First-principles data

HfWRuC [P-6m2] was studied in SevenNet-l3i5 (machine-learned potential) (remark: without LO-TO splitting), where its highest phonon wavenumber at q = 0 (without LO–TO splitting) equals 660 cm-1.